Calculated properties

Y6Ni23 in P3m1, point defect H(i) by r²SCAN → H–host binding energy for a single guest atom 0.58 eV, volume change on inserting one H atom 1.1 Å3, change in total cell magnetisation on addition of one hydrogen atom -0.56 μB
ReRuAlSi2 in I4mm, point defect H(i) by r²SCAN → H–host binding energy for a single guest atom -0.90 eV, volume change on inserting one H atom 4.5 Å3, change in total cell magnetisation on addition of one hydrogen atom 1.02 μB
Y2ThNi2 in C2/m, point defect H(i) by r²SCAN → H–host binding energy for a single guest atom 1.07 eV, volume change on inserting one H atom 1.4 Å3, change in total cell magnetisation on addition of one hydrogen atom -0.86 μB
half-Heusler TiCoSb, point defect H(i) by r²SCAN → H–host binding energy for a single guest atom -1.31 eV, volume change on inserting one H atom 3.0 Å3, change in total cell magnetisation on addition of one hydrogen atom 0.00 μB
NbCoGa5 in P4/mmm, point defect H(i) by BEEF-vdW → H–host binding energy for a single guest atom -0.54 eV, volume change on inserting one H atom 13.0 Å3, change in total cell magnetisation on addition of one hydrogen atom 0.00 μB
LuAG (Lu3Al5O12), point defect H(i) by r²SCAN → H–host binding energy for a single guest atom -3.11 eV, volume change on inserting one H atom 2.9 Å3, change in total cell magnetisation on addition of one hydrogen atom 1 μB
CaMg2 in P6_3/mmc, point defect H(i) by r²SCAN → H–host binding energy for a single guest atom 0.27 eV, volume change on inserting one H atom 0.3 Å3, change in total cell magnetisation on addition of one hydrogen atom 0.00 μB
Re23OsAl24Si24 in Amm2, interstitial H by r²SCAN → H–host binding energy for a single guest atom -1.55 eV, volume change on inserting one H atom 3.5 Å3, change in total cell magnetisation on addition of one hydrogen atom 0.00 μB
LaAg7Zn5 in Imm2, interstitial H by r²SCAN → H–host binding energy for a single guest atom -0.27 eV, volume change on inserting one H atom 2.6 Å3, change in total cell magnetisation on addition of one hydrogen atom 0.00 μB
Fe4AlSi3 in P4/mmm, point defect H(i) by r²SCAN → H–host binding energy for a single guest atom -1.03 eV, volume change on inserting one H atom 2.9 Å3, change in total cell magnetisation on addition of one hydrogen atom 0.00 μB
Ta5Ni6Sn6 in Cm, point defect H(i) by r²SCAN → H–host binding energy for a single guest atom -0.62 eV, volume change on inserting one H atom 1.8 Å3, change in total cell magnetisation on addition of one hydrogen atom 0.00 μB
Ti2Ge3Si in Pmma, point defect H(i) by r²SCAN (remark: in a cell of 24 atoms) → H–host binding energy for a single guest atom -1.05 eV, volume change on inserting one H atom 5.7 Å3